First-principles data

ruthenium in P6$_{3}$/mmc, hexagonal, step along [0001] on the (10-10) surface, unreconstructed, terrace ending in a close pair of planes, one layer high, from the vicinal (4-1-30) surface with terraces 9.4 Å wide, second lowest-energy edge termination in PBEsol, whose least coordinated atom is Ru with 5 neighbours by PBEsol (remark: such dipoles came out smaller than the few measured ones) => electric dipole moment of one repeat length of step (positive for work function change ΔΦ < 0) 0.406 D
a-Al$_{2}$O$_{3}$ with OH coverage of 7.2 nm⁻², O atom (bonded to H and C, and to Al of the surface) of intact adsorbed iPrOH, coverage 0.90 per nm² by PBEsol ΔSCF on r²SCAN+rVV10 geometries (remark: not checked against measurements; one small patch, and a learned potential made the glass; the surface is metastable, as it has a lower form) => core-level O 1s binding-energy shift (relative to O bonded to H and C in gaseous iPrOH) 0.86 eV
aqueous conversion of [Pb(C3H2O4)(H2O)3] (distorted seesaw, singlet, ligand bound by 1 carboxyl O) to [Pb(C3H2O4)(H2O)2] (seesaw, singlet, ligand bound by 2 carboxyl O), balanced by liquid water; ligand, in any protonation state: malonate by ωB97M-V/SMD//B3LYP-D4 with no outer waters (remark: not checked against measurements) => standard Gibbs energy change at 25 °C -11.4 kJ/mol
gas-phase negative ion formation via e⁻ + NbCl$_{5}$(PH$_{3}$) → NbCl$_{4}$(PH$_{3}$)⁻ + Cl by B2GP-PLYP-D3(BJ)//ωB97X-D3(BJ) (remark: not checked against measurements) => 0 K thermochemical limit for the reaction 0.63 eV
methylated amorphous SiO2 (a model of SiOCH), with 2.8 Si-CH3 and 1.4 OH per nm², reaction O-H* + Ru(dmpd)2 → O-Ru(dmpd)* + Hdmpd (Ru(dmpd)2 = bis(2,4-dimethylpentadienyl)ruthenium) at a full inhibitor layer of (dimethylamino)trimethylsilane (bound by SiMe3(NMe2) + H* → SiC3H9* + C2H7N; 0.7 per nm²), 1.45 nm² cell, gas at 10 Pa by transition-state theory on HSE06-D3(BJ)//r²SCAN+rVV10 (remark: not checked against measurements; one patch of a glass that a learned potential made; the slab may have a lower form; with estimated vibrations) => log10 of the site-normalized net reaction rate in s⁻¹ at 150 °C, with competing channels neglected -13.3, log10 of the site-normalized net reaction rate in s⁻¹ at 250 °C, with competing channels neglected -11.0, log10 of the site-normalized net reaction rate in s⁻¹ at 350 °C, with competing channels neglected -9.4
rutile tin dioxide in P4$_{2}$/mnm, tetragonal, Ir-for-Sn substitution, with the pure elements as reservoirs by HSE06 (remark: a hybrid suits this metal reservoir poorly; not checked against measurements) => formation energy for E$_{F}$ in the middle of the band gap 2.78 eV, favored charge state for the Fermi level at the gap center 1 e, formation energy E$_{f}$ of the defect with charge +2 for a Fermi level at the top of the valence band 1.05 eV, formation energy E$_{f}$ of the defect with charge +1 for a Fermi level at the top of the valence band 1.35 eV, formation energy E$_{f}$ of the defect with charge 0 for a Fermi level at the top of the valence band 3.11 eV
NiAl(110) surface carrying 1.1 adsorbed sulfur atoms per nm², with no adsorbates beforehand, reaction 1/2 S2(g) → S(surface), 0.92 nm² cell by rev-vdW-DF2//r²SCAN+rVV10 (remark: r2SCAN+rVV10 missed its lab check) => mean energy change of the reaction on going from zero to this coverage -2.46 eV
intermediate in the aqueous cleavage of the Si-O bond of Si(CH3)2-O in the ring Si(CH3)2O(SiH2O)2 (a cluster model of a low-k organosilicate) by OH⁻, 3 further explicit waters, etchant at 1 mol/L, associative path; at this point: adduct by ωB97M-V/SMD//B3LYP-D4 => WBI(Si–O_leaving) 0.48, partial charge on the central Si from IAO population analysis 1.65 e, partial charge on the leaving oxygen from intrinsic atomic orbital analysis -1.04 e
(41$\bar{5}$3) TB in WC (WC type) by RPBE (remark: not checked against measurements) => separation energy 3.71 J m⁻²
amorphous In2O3, 12 O atoms (those within 4 Å of the defect) at interstitial H (charge -1; as H on metal; nearest metals In at 1.8 Å, In at 2.0 Å, In at 3.1 Å, In at 3.4 Å and In at 3.4 Å) by r²SCAN (remark: not checked against measurements; a learned potential made the glass; usually not the lowest form at this charge; includes a lasting rearrangement of the glass; without the cell's charged background, about 0.2 eV higher per unit of positive charge) => average initial-state O 1s core-level binding energy shift relative to the same atoms in the defect-free structure -0.10 eV
amorphous InGaZnO_x (In/Ga/Zn molar ratio 4/2/3), O atom (bonded to 3 In; 2.77 Å from the defect) at an O vacancy (charge 0; the missing O was bonded to 2 In and 2 Ga; nearest metals Ga at 1.5 Å, Ga at 1.9 Å, In at 2.4 Å, In at 2.5 Å and Zn at 3.5 Å) by HSE06 on r²SCAN geometries (remark: such values missed their lab check; a learned potential made the glass; it may ionize in a larger cell) => oxygen-17 quadrupolar coupling C_Q 5.06 MHz
amorphous InGaZnO_x (In/Ga/Zn molar ratio 10/1/1), O atom (bonded to 3 In and 1 Ga; 2.86 Å from the defect) at an O vacancy (charge 0; the missing O was bonded to 4 In; nearest metals In at 1.7 Å, In at 2.3 Å, In at 2.6 Å, In at 2.7 Å and Ga at 3.4 Å) by LAK on r²SCAN geometries (remark: such values missed their lab check; a learned potential made the glass; it may ionize in a larger cell) => oxygen-17 quadrupolar coupling C_Q 0.98 MHz
pristine TiN(100), C atom (bonded to 3 H and C) of intact adsorbed HexSH, coverage 0.86 per nm² by r²SCAN ΔSCF on r²SCAN+rVV10 geometries (remark: its lab check passed, but had no case like this; the hole is probably overscreened in this small cell) => C 1s binding energy (referenced to the Fermi level, calibrated to one measured line) 286.21 eV
the intrinsic stacking fault on (111) in a random zinc-blende GaAs0.75P0.25 alloy, without segregation by r²SCAN => dilation normal to the fault plane 0.033 Å
gas-phase dissociative ionization e⁻ + Pd(PMe3) → Pd⁺ + PMe3 + 2 e⁻ by PBE0-D3(BJ)//ωB97X-D3(BJ) (remark: not checked against measurements) => 0 K thermochemical limit for the reaction 10.39 eV
the reaction SiI2N(CH3)2* → SiIN(CH3)2* + I* on Si-terminated tetragonal WSi2(112) by r²SCAN+rVV10//rev-vdW-DF2 (remark: not checked against measurements) => energy of reaction with all species adsorbed separately -0.31 eV
amorphous indium-gallium oxide (2:1 In:Ga), O atom (bonded to 2 In and 1 Ga at 1.88 to 2.16 Å), defect-free, quenched sample 1 by r²SCAN with semicore states (remark: such values missed their lab check; a learned potential made the glass) => oxygen-17 quadrupolar coupling C_Q 5.29 MHz
B in place of one Si atom 2.7 Å below the Si-terminated hexagonal MoSi2(10-11) surface by RPBE on rescaled rev-vdW-DF2 geometries (remark: the same calculation in rev-vdW-DF2 missed its lab check on pure metals) => substitution energy E$_{sub}$ with BH$_{3}$ gas minus 3/2 H$_{2}$ as the B reservoir and solid Si as the Si reservoir 0.63 eV, impurity segregation energy, E(this site) − E(same site type 4.5 Å deep) 0.01 eV
Si$_{0.5}$Ge$_{0.5}$(100)-(2×1), one H on each dimer atom, with 1.6 H nm⁻² subsequently substituted by I, 1.23 nm² cell by r²SCAN+rVV10 (remark: from a provisional projection; one random arrangement of the alloy) => mean ICOHP of the intact back bonds to Ge, Si before the modification (surface Ge bonded to 1 I of the added atoms) -5.13 eV, mean ICOHP of the intact back bonds to Ge, Si after the modification (surface Ge bonded to 1 I of the added atoms) -5.07 eV
amorphous SiO_x (x = 1.5) in a supercell of composition Si$_{44}$O$_{66}$, reaction Si-O + HF → Si-F + H-O of one molecule with one Si-O bond, at one 1.66 Å bond picked for a low transition state, with the attacked Si bonded to 3 O and 1 Si, and the leaving O to 2 Si at an angle of 121° to the bond by transition-state theory on r²SCAN+rVV10 (remark: not checked against measurements; the glass is a bond-switching model; the highest of 2 saddles; no tunnelling or back reaction) => log10(A/s⁻¹) at 900 °C (ZPE term included in A) 12.4
low-density amorphous structure of InGaZnO$_{4}$ at 4.75 grams per cubic centimetre, O atom (bonded to 2 Ga and 1 Zn at 1.82 to 2.14 Å), defect-free, quenched sample 2 by r²SCAN (remark: such values missed their lab check; a learned potential made the glass) => oxygen-17 quadrupolar coupling C_Q -5.43 MHz, electric-field-gradient (EFG) asymmetry η 0.61
titanium disilicide in Fddd, orthorhombic, Ru on Ti's site at the stacking fault on (001), with a shift of 1/4[110], axes b < a < c by PBEsol on r²SCAN geometries (remark: not checked against measurements) => ΔE$_{seg}$ (site adjacent to the fault plane, nearest position, negative = segregation favored) -0.150 eV
Ta–O bond cleavage in TaO(OH)$_{2}$-OTaO(OH)$_{2}$ (a cluster model of Ta$_{2}$O$_{5}$) by H$_{2}$PO$_{4}$⁻ in aqueous solution, 3 further explicit waters, etchant at 1 mol/L, a path on which the metal first binds the new group by ωB97M-V/C-PCM//B3LYP-D4 (remark: this method missed its lab check; the change with temperature is unreliable; rough, as its top isn't a saddle; the metal has fewer neighbors than in many solids, so may react far more easily than its film; the metal may hold too few waters; ωB97M-V's barriers on metals are below measured ones; forms with a further bridge, which can be much lower, were left out) => decadic logarithm of the Eyring–Polanyi rate per bond in s⁻¹ at 80 °C with etchant at 1 mol dm⁻³ -1.2, decadic logarithm of the Eyring–Polanyi rate per bond in s⁻¹ at 160 °C with etchant at 1 mol dm⁻³ 1.3
the gas-phase silylation Hf(CH3O)4 + SiH4 → Hf(CH3O)3(SiH3) + CH3OH by transition-state theory with Eckart tunneling on ωB97M-V//ωB97X-D3(BJ) (remark: not checked against measurements) => log10 of the per-collision reaction probability at 100 °C in the high-pressure limit -24.4, log10 of the per-collision reaction probability at 200 °C in the high-pressure limit -19.7, log10 of the per-collision reaction probability at 300 °C in the high-pressure limit -16.7, log10 of the per-collision reaction probability at 400 °C in the high-pressure limit -14.5
gas-phase dipolar dissociation e⁻ + OsCl → Os⁺ + Cl⁻ + e⁻ by CCSD(T)//ωB97X-D3(BJ) (remark: not checked against measurements; includes a large, rough spin-orbit shift) => 0 K thermochemical limit for the reaction 8.20 eV
cleavage of the Ga–O bond of Ga(OH)$_{2}$(H$_{2}$O)–OSi(OH)$_{3}$, a molecular model of gallium silicate, by HF together with H$_{3}$O⁺ in water, 3 further explicit waters, etchant at 1 mol/L, its parts already together, a path on which the metal first binds the new group by ωB97M-V/C-PCM//B3LYP-D4 (remark: this method missed its lab check; the metal has fewer neighbors than in many solids, so may react far more easily than its film; the metal may hold too few waters; ωB97M-V's barriers on metals are below measured ones; forms with a further bridge, which can be much lower, were left out) => free energy of activation ΔG$_{act}$ (25 °C, max. rise from reactants or any prior minimum) 48.4 kJ/mol, base-10 logarithm of the per-bond Eyring rate in s⁻¹ at 25 °C and a pre-associated etchant concentration of 1 mol L⁻¹ 4.3
bare Rh(111) slab, N atom (in H3NSi3; bonded to 3 Si, and to Rh of the surface) of reacted trisilylamine (split into H3NSi3 (on Rh) and 6 × H (on Rh)), coverage 1.01 per nm² by RPBE ΔSCF on r²SCAN+rVV10 geometries (remark: its lab check passed, but had no case like this; other products may be lower) => N 1s binding energy (referenced to the Fermi level, calibrated to one measured line) 397.08 eV
HfO$_{2}$/SiO$_{2}$ on Si$_{0.75}$Ge$_{0.25}$(001) pseudomorphically strained to Si, O atom (bonded to 2 Si at 1.61 to 1.68 Å with an angle of 139°; 1.6 Å from the defect's centre; 0.2 Å into the Si0.75Ge0.25 from the Si0.75Ge0.25/SiO2 interface at the channel's upper face) at a Si dangling bond (backed by one Ge, one O and one Si) (charge +1; 0.9 Å into the Si0.75Ge0.25 from the Si0.75Ge0.25/SiO2 interface at the channel's upper face) in a stack by HSE06 ΔSCF (remark: atoms' shifts narrowly missed their lab check; one small model of the interface; the alloy is an ordered stand-in; includes this model's interface dipole) => O 1s core-level shift (CLS) referenced to the mean binding energy within the a-SiO$_{2}$ on the channel's upper side in the absence of the defect -0.36 eV
NiCl$_{2}$ (10$\bar{1}$4), reaction Ni(PF3)2* + 2 Cl* → Ni vacancy + NiCl2(PF3)2(g) at a top Ni atom (originally bonded to 5 Cl), 1.44 nm² cell by ωB97M-V//r²SCAN+rVV10 (remark: not checked against measurements; another spin state is close in energy) => etch product desorption energy 2.21 eV
clean Ge(001)-(2×1) apart from the reaction site, reaction CH3* + H* → CH4(g) (recombinative desorption) at the two atoms of one dimer (Ge-CH3 and Ge-H), 2.56 nm² cell by r²SCAN+rVV10 (remark: not checked against measurements) => ΔE$_{rxn}$ (separated products) 0.89 eV, energy of reaction to the adsorbed products (desorption not included) 0.91 eV, desorption energy of the volatile product -0.01 eV
gaseous NbF3Cl2, name: dichlorotrifluoroniobium by binary-encounter-Bethe (BEB) theory on Hartree-Fock orbitals with an ωB97M-V threshold (remark: not checked against measurements; Hartree-Fock's electronic state may differ from DFT's) => total electron-impact ionization cross section at 15 eV 0.490 Å², total electron-impact ionization cross section at 20 eV 2.41 Å², total electron-impact ionization cross section at 30 eV 6.19 Å², total electron-impact ionization cross section at 50 eV 9.83 Å², total electron-impact ionization cross section at 70 eV 11.1 Å², total electron-impact ionization cross section at 100 eV 11.4 Å²
ferroelectric LiNbO3 in R3c, interstitial Cr, with the pure elements as reservoirs by r²SCAN with HSE06 band edges (remark: a lower state may be missing; the guest may have taken a host atom's site; not checked against measurements) => formation energy for E$_{F}$ in the middle of the band gap -3.75 eV, favored charge state for the Fermi level at the gap center 3 e